DFT results

crystal  case  functional  remark  average bond length for the stretching mode [Å]
α-cristobalite SiO2(101) with 4.9 single silanols per nm²  band of the Si-O stretch of O bonded to Hf and Si (one mode per cell) at the reacting site after the step O-H* + HfCp(NMe2)3 → O-Hf(NMe2)3* + CpH, 1.6 nm² cell  rev-vdW-DF2  the product may have lower forms  1.604